| formula | space group | system | functional | remark | result |
|---|---|---|---|---|---|
| GaAs(110) slab with 2.2 HCl per nm² adsorbed on its originally bare surface | - | removal of one surface atom as AsCl3(g), cell area 1.35 nm² | HSE06//r2SCAN+rVV10 | not checked against measurements; an upper bound | E_rem, lowest value among the sites found, any ligands sourced from the surface 5.54 eV |
| NbP (niobium monophosphide) | I4_1md, tetragonal | substrate-free layer, 1.09 nm thick, parallel to the (112) plane, 10 atomic layers thick, inequivalent surfaces, Nb-terminated top covered by an ordered fluorine overlayer at 3.4 atoms nm⁻² | DFT-r2SCAN | magnetic here, unlike the bulk, perhaps spuriously | vertical distance of fluorine above the slab's uppermost atom 1.41 Å; minimum distance between adsorbed F and its nearest Nb neighbor 2.16 Å |
| bare (110) face of NiAl | - | Cl atom (bonded to W, and to Al of the surface; Cl-W 2.73 Å, Cl-surface Al 2.26 Å; one of 2 alike) of intact adsorbed WCl6, adsorbate coverage of 1.08 per nm² | r2SCAN on r2SCAN+rVV10 geometries | partly dissociated, with a bond stretched by over 18%; may be in another magnetic state; at best metastable, as a reacted form is lower | Bader charge on Cl in the ground state -0.70 e; Bader charge of Cl with the core hole (hole charge included) -0.10 e; Bader electron gain ΔN of the adsorbate in response to core ionization (overestimates the transferred charge) 0.67 |
| clean InAs(110) surface | - | neutral Ge atom on In's site, surface supercell of 1.57 nm² | HSE06-D3(BJ)//r2SCAN+rVV10 | r2SCAN+rVV10 missed its lab check | energy change on moving the atom from the sixth layer to the top layer -0.58 eV; ΔE_seg from layer 6 to layer 2, negative when the atom prefers layer 2 -0.15 eV; 6th-to-3rd-layer segregation energy, negative when segregation is favoured -0.08 eV; segregation energy from layer 6 to layer 4, negative if favorable -0.01 eV |
| C2H5 adsorbed on the Ir (100) facet | - | - | optB88-vdW//rev-vdW-DF2 | the same calculation in rev-vdW-DF2 missed its lab check | ΔE_form (ref. CH4(g) and H2(g)) 0.61 eV |
| theta-aluminum(III) oxide | C2/m, monoclinic | F-Mg pair (F_O–Mg_Al), charge +1, spin 1/2, on the O site with 3 Al at a mean 1.83 Å and the Al site with 6 O at a mean 1.93 Å, about C1 symmetry, nucleus: Mg with 5 O at 1.93 to 2.10 Å and 1 F at 2.13 Å, part of the defect, 2.1 Å from the atom with the most spin | DFT-HSE06 | HSE06, which gave the structure, may spread the hole too far; the isotropic part lacks core polarization | isotropic HFCC of magnesium-25 2.07 MHz; anisotropic ²⁵Mg hyperfine coupling constant b (A∥ = a + 2b) -0.27 MHz |
| RuAl (ruthenium monoaluminide) | Pm-3m, cubic | Os solute, element-rich limits at μ_i = μ_i(pure element) or where a vacancy formation energy reaches zero, other compounds neglected | DFT-r2SCAN | this method missed its lab check | equilibrium activation energy for diffusion by the Ru vacancy mechanism, relative to its most stable site (Ru-rich limit) 4.26 eV; Q (V_Ru mechanism, equilibrium, Al-rich, from the most stable site) 2.83 eV |
| AlN(10-10), with one OH on each top Al and one H on each top N | - | reaction O-H* + Ti(NMe2)4 → O-Ti(NMe2)3* + HNMe2 (first ligand exchange), 0.93 nm² cell | r2SCAN+rVV10 | - | Bader charge on the reacting H atom in the transition state 0.57 e; Bader charge on the reacting Ti atom in the transition state 2.10 e; Bader charge on the reacting N atom in the transition state -1.19 e |